First-principles data

Task: estimate the DFT-PBEsol result for Sc5GeTe4 (I4/m).
Answer: mean density of states in a window of roughly ±0.2 eV centred on EF 0.617 states/eV per atom

Q: What does DFT-r2SCAN give for the (110) surface of MoCo3Al2 (P4/mmm) (9.7 Å film)?
A: The mean density of states in a window of roughly ±0.2 eV centred on EF is 0.697 states/eV per atom.

Q: What does optPBE-vdW give for a (001) slab of Sr3Au2Sn2 (C2/m) (7.6 Å thin film)?
A: The mean density of states in a window of roughly ±0.2 eV centred on EF is 0.962 states/eV per atom.

Task: estimate the DFT-PBEsol result for a (10-10) slab of ScRuSi (P-62m) (5.9 Å thin film).
Answer: mean density of states in a window of roughly ±0.2 eV centred on EF 0.857 states/eV per atom

Task: estimate the DFT (LDA) result for a (100) slab of KFeAs (P4/nmm) (9.6 Å thin film).
Answer: mean density of states in a window of roughly ±0.2 eV centred on EF 0.726 states/eV per atom, spin polarisation of the electronic states near the Fermi level -30.05 % and maximum spin magnetic moment on a single atom 1.589 Bohr magnetons

Task: estimate the DFT-r2SCAN result for the (001) surface of ZrCuGe (P4/nmm) (13.3 Å film).
Answer: mean density of states in a window of roughly ±0.2 eV centred on EF 0.453 states/eV per atom

Q: What does SOGGA give for a (100) slab of Ti2Ni2Ga (P4/mbm) (10.0 Å thin film)?
A: The mean density of states in a window of roughly ±0.2 eV centred on EF is 1.066 states/eV per atom.

Q: What does DFT-PBEsol give for a (100) film of CaZn2GaSi (about 8 Å thick (on the ordered crystal's own axes), with Ba for the outermost Ca)?
A: The mean density of states in a window of roughly ±0.2 eV centred on EF is 0.346 states/eV per atom.

Q: What does rVV10 give for a free-standing 2D crystal of Hf2TaSe3Te3 (Cm) (1L)?
A: The mean density of states in a window of roughly ±0.2 eV centred on EF is 0.427 states/eV per atom.

Task: estimate the BEEF-vdW result for a (10-10) slab of Ca4Mg3 (R-3) (8.6 Å thin film).
Answer: mean density of states in a window of roughly ±0.2 eV centred on EF 1.023 states/eV per atom

Task: estimate the DFT-HSE06 result for the (10-10) surface of NbMoCo4 (P-3m1) (8.1 Å film).
Answer: mean density of states in a window of roughly ±0.2 eV centred on EF 0.318 states/eV per atom and spin polarisation of the electronic states near the Fermi level 28.00 %

Q: What does DFT-PBEsol give for a (100) slab of Rh3Sn (I4/mmm) (5.9 Å thin film)?
A: The mean density of states in a window of roughly ±0.2 eV centred on EF is 1.071 states/eV per atom.

Q: What does SCAN+rVV10 give for a (11-20) slab of La2GaTe (R-3m) (10.8 Å thin film)?
A: The mean density of states in a window of roughly ±0.2 eV centred on EF is 0.648 states/eV per atom.

Task: estimate the DFT-HSE06 result for a (001) slab of Sc2Hf2N3 (C2/m) (10.8 Å thin film).
Answer: mean density of states in a window of roughly ±0.2 eV centred on EF 0.311 states/eV per atom

Q: What does DFT-PBEsol give for a (010) slab of VHf3NbC5 (Imm2) (4.5 Å thin film) (remark: doubtful)?
A: The mean density of states in a window of roughly ±0.2 eV centred on EF is 0.440 states/eV per atom.

Task: estimate the DFT-PBEsol result for a (10-10) slab of C14 NbCr2 (8.4 Å thin film).
Answer: mean density of states in a window of roughly ±0.2 eV centred on EF 1.224 states/eV per atom

Task: estimate the DFT-HSE06 result for a (101) slab of Pd3Al (I4/mcm) (6.7 Å thin film).
Answer: mean density of states in a window of roughly ±0.2 eV centred on EF 0.206 states/eV per atom

Task: estimate the HSE12s result for Pd6InBi2 (P-62m).
Answer: mean density of states in a window of roughly ±0.2 eV centred on EF 0.154 states/eV per atom

Task: estimate the DFT-PBEsol result for the (10-10) surface of Zr3Rh2AuAl3 (P-62m) (6.3 Å film).
Answer: mean density of states in a window of roughly ±0.2 eV centred on EF 0.851 states/eV per atom

Task: estimate the DFT-HSE06 result for a (10-10) slab of TiFeP (P-62m) (5.1 Å thin film).
Answer: mean density of states in a window of roughly ±0.2 eV centred on EF 0.318 states/eV per atom, spin polarisation of the electronic states near the Fermi level -13.28 % and maximum spin magnetic moment on a single atom 2.971 Bohr magnetons

Q: What does DFT-HSE06 give for a thin film exposing the (100) face of CaPd4In2 (slab thickness of about 8 Å, surface indexed in the ordered cell) (remark: doubtful)?
A: The mean density of states in a window of roughly ±0.2 eV centred on EF is 0.355 states/eV per atom.

Q: What does DFT (LDA) give for the (100) surface of Mg2ScZn (I4/mmm) (4.5 Å film)?
A: The mean density of states in a window of roughly ±0.2 eV centred on EF is 0.685 states/eV per atom.

Q: What does DFT-PBEsol give for a (0001) slab of FeCo4 (R-3m) (4.0 Å thin film)?
A: The mean density of states in a window of roughly ±0.2 eV centred on EF is 1.380 states/eV per atom, the spin polarisation of the electronic states near the Fermi level is -81.89 % and the maximum spin magnetic moment on a single atom is 2.786 Bohr magnetons.

Task: estimate the DFT-PBEsol result for Ti4WCo3 (P4/mmm).
Answer: mean density of states in a window of roughly ±0.2 eV centred on EF 0.961 states/eV per atom, modulus of rigidity (Hill average) 57.44 GPa, E_VRH 156.9 GPa, elastic stiffness constant C11 258.3 GPa, elastic stiffness constant C12 200.0 GPa and elastic stiffness constant C13 130.8 GPa

Q: What does HISS give for a (100) slab of La2YNi2B2N3 (I4/mmm) (7.3 Å thin film)?
A: The mean density of states in a window of roughly ±0.2 eV centred on EF is 0.340 states/eV per atom.

Q: What does DFT-r2SCAN give for a (001) slab of BaIr4Ge6 (I-42m) (9.0 Å thin film)?
A: The mean density of states in a window of roughly ±0.2 eV centred on EF is 0.408 states/eV per atom.

Task: estimate the DFT-r2SCAN result for a (110) slab of VRuIrGa (F-43m) (8.5 Å thin film).
Answer: mean density of states in a window of roughly ±0.2 eV centred on EF 0.511 states/eV per atom, spin polarisation of the electronic states near the Fermi level 14.29 % and maximum spin magnetic moment on a single atom 0.833 Bohr magnetons

Q: What does DFT-PBEsol give for In5As3Sb2 (C2/m)?
A: The mean density of states in a window of roughly ±0.2 eV centred on EF is 0.564 states/eV per atom.

Q: What does DFT-r2SCAN give for a (100) slab of Ca2Mg5Y (I4/mmm) (13.3 Å thin film) (remark: doubtful)?
A: The mean density of states in a window of roughly ±0.2 eV centred on EF is 0.665 states/eV per atom.

Q: What does r2SCAN+rVV10+SOC give for a (001) slab of BaPtGa (P2_13) (3.4 Å thin film) (remark: doubtful)?
A: The mean density of states in a window of roughly ±0.2 eV centred on EF is 0.698 states/eV per atom.

Task: estimate the DFT-r2SCAN result for a (101) film of PtGaSi (about 10 Å thick (on the ordered crystal's own axes), with Al for the outermost Ga) (remark: doubtful).
Answer: mean density of states in a window of roughly ±0.2 eV centred on EF 0.449 states/eV per atom

Q: What does DFT-PBEsol give for a thin film exposing the (001) face of Y2Pt6Al (roughly 12 angstroms thick, using the ordered phase's crystallographic axes, outermost platinum atoms replaced by copper)?
A: The mean density of states in a window of roughly ±0.2 eV centred on EF is 0.426 states/eV per atom.